First-principles data

According to GGA-PBEsol, rhombohedral Ti$_{2}$VNi$_{3}$ (R-3m) has an energy of formation of -0.31 eV/atom.
At the AM05 level, orthorhombic AgAsF$_{4}$ (Pmn2$_{1}$) (remark: doubtful: it includes the strain energy of another functional's geometry) shows an energy of formation of -1.58 eV/atom.